With PBEsol+DMFT, we obtain for AuNi2Zn (space group #139) (-2.25% biaxial strain in the (001) plane, other dimensions held) a calculated energy band gap of 0.0 eV.
Calculations on CdK2O4Ti (space group #82) (+1.12% shear strain between [001] and [110]) with DD-RSH-CAM yield a calculated energy band gap of 6.4 eV.
Calculations on hexagonal Si2W (space group #180) (+2% uniaxial strain along [0001], other dimensions held) with SCAN yield a calculated energy band gap of 0.4 eV. In experiments on Si2W (hexagonal, P6222), the band gap is 0.4 eV (film, thermal gap from intrinsic region above 800 K, metastable phase, sheet resistivity vs temperature).
Calculations on Co4Ir2MoW (space group #38) with mBEEF yield a calculated energy band gap of 0.0 eV.
With r²SCAN, we obtain for AsGa6N2P3 (space group #156) (+3% shear strain between [1-100] and [0001]) a calculated energy band gap of 0.0 eV.
With QSGW, we obtain for cinnabar-type HgO a calculated energy band gap of 2.8 eV. In the lab, HgO (Pnma) shows a band gap of 2.19 eV (photoconductivity).
Calculations on Ge3Ir2Pt5Si5 (space group #160) (on the lattice of Co2Pt5Ge3Si5) with GAM yield a calculated energy band gap of 0.0 eV.
Calculations on Cu4LiAl (space group C2/m) (+2% uniaxial strain along [001]) with r²SCAN yield a calculated energy band gap of 0.0 eV.
With HSE06, we obtain for Ag2CeN2 (space group #164) (+1.2% biaxial strain in the (0001) plane) (remark: doubtful) a calculated energy band gap of 0.7 eV.
Calculations on AuCdY2 (space group #225) with BLYP yield a calculated energy band gap of 0.0 eV.
Calculations on C5H4N2Se2 (space group #11) (at 1 GPa) with rVV10 yield a calculated energy band gap of 0.0 eV.
Calculations on Ca2ClN (space group #166) (+4.5% shear strain between [1-100] and [11-20]) with LDA (VWN) yield a calculated energy band gap of 2.0 eV.
Calculations on CrB-type BV (space group #63) with HSE06 yield a calculated energy band gap of 0.0 eV. Measurements on it find a band gap of 0 eV (metallic, no gap).
With r²SCAN, we obtain for InOTe2Y (space group #129) (on the lattice of YInOSe2) a calculated energy band gap of 0.0 eV.
With HSE06+D3, we obtain for Xe (space group P63/mmc) a calculated energy band gap of 7.4 eV. Experimentally, Xe (solid) has a band gap of 9.3 eV (direct).
Calculations on C22H12O4 (space group #2) with rVV10 (remark: doubtful: the cell isn't fully relaxed) yield a calculated energy band gap of 1.9 eV.
Calculations on alpha-Bi (-2% biaxial strain in the (10-10) plane) with rev-vdW-DF2 yield a calculated energy band gap of 0.0 eV. In the lab, unstrained Bi (R-3m) shows a smallest direct gap of 0.01 eV (semimetal, gap at L point, approximate).
With mBEEF, we obtain for NbS3Te3W2 (space group #8) a calculated energy band gap of 0.0 eV.
Calculations on Bi2O10Te3 (space group #15) (-2.25% biaxial strain in the (001) plane) with HSE06 yield a calculated energy band gap of 3.9 eV.
Calculations on CoFe4Ni15 (space group #123) with HSE06 yield a calculated energy band gap of 0.0 eV.
Calculations on AsSSc4SeTe (space group #10) with r²SCAN yield a calculated energy band gap of 0.0 eV.
Calculations on GaInN4Sc2 (space group #10) with B3LYP yield a calculated energy band gap of 3.2 eV.
With evGW0@r²SCAN, we obtain for O11Sc2Si4 (space group #2) (at 3 GPa) a calculated energy band gap of 7.6 eV.
Calculations on PbSSeZn (space group #160) with HSE06 yield a calculated energy band gap of 1.1 eV.
With HSE06, we obtain for CuPtZr4 (space group #97) (+2% biaxial strain in the (100) plane, other dimensions held) a calculated energy band gap of 0.0 eV.
With B3PW91, we obtain for CdTe (space group #62) (on the lattice of HgTe) a calculated energy band gap of 2.0 eV. Experiment gives unstrained CdTe (F-43m) a band gap of 1.56 eV (bulk).
Calculations on Cd2PbSeTe2 (space group #156) with LC-ωPBE yield a calculated energy band gap of 5.1 eV.
Calculations on Bi2PTi6 (space group #189) with HSE06 yield a calculated energy band gap of 0.0 eV.
Calculations on C2N4O4Te3 (space group #15) (-1.2% uniaxial strain along [010]) with HSE06+D3 yield a calculated energy band gap of 1.3 eV.
Calculations on C5H6O2 (space group #14) (at 3 GPa) with BEEF-vdW yield a calculated energy band gap of 2.8 eV.
With HSEsol, we obtain for F3IPdRb2 (space group #38) a calculated energy band gap of 2.1 eV.
With PBEsol, we obtain for Cr2HfV5 (space group #139) a calculated energy band gap of 0.0 eV.